Simulation summary

Formula & Method & Remark & E$_a$ from the adsorbed reactant [eV] \\
\hline
decomposition of surface-bound CH₃C(N)(O)N to surface-bound CH₃C(N)N and oxygen adatom on Cu(111) & rev-vdW-DF2 & this method missed its lab check & 0.15 \\